{"formula": "ordered In₀.₅Sc₀.₅N", "sg": "No. 160", "xc": "PBEsol", "directionally averaged long-wavelength refractive index": 2.665}